First-principles data

compound & symmetry & case & theory & remark & RI & optical anisotropy Δn & lab value \\
\hline
olivine-type BeAl2O4 & - & using the r²SCAN-relaxed structure & r²SCAN with independent particles and HSE06's gap, at long wavelengths & - & 1.69 & 0.00670 & refractive index = 1.745 (chrysoberyl, at 589 nm), size of the birefringence = 0.009 (chrysoberyl, single crystal, approximate) \\
cubic SrTiO3 & Pm-3m, #221 & - & GGA-PBE & of the electrons alone, at long wavelengths & 2.51 & 0.000 & refractive index = 2.49 (average index, visible); SrTiO3 (phase not stated): size of the birefringence = 0.001 (single crystal, 99% 18O-substituted, ferroelectric, approximate low-temperature maximum, zero field, rotating analyzer) \\
monoclinic LaNbO4 & - & - & revPBE+D3 & of the electrons alone, at long wavelengths & 2.15 & 0.0523 & refractive index = 2.187 (fergusonite, single crystal, greatest principal value) \\
Ga3 O14 Si2 Sr3 Ta1 & P321, #150 & - & B3LYP & of the electrons alone, at long wavelengths & 1.76 & 0.0511 & - \\